Simulation summary

Formula; Symmetry; Functional; Shear modulus (VRH average) [GPa]; Hill-averaged Young's modulus [GPa]; Elastic stiffness coefficient c11 [GPa]; Elastic stiffness coefficient c12 [GPa]; Elastic stiffness coefficient c13 [GPa]; Elastic stiffness coefficient c33 [GPa]
Zn3MgSTe3; R3m; PET-OMat-S (machine-learned potential); 19.24; 50.17; 69.46; 29.43; 24.93; 86.98